DFT results

Within r²SCAN, slip along [100] on the (010) plane of As1 Nb1 (space group I4_1md, #109) (slip between atomic layers separated by 1.73 Å) is found to have a length of the slip vector, b of 3.458 Å.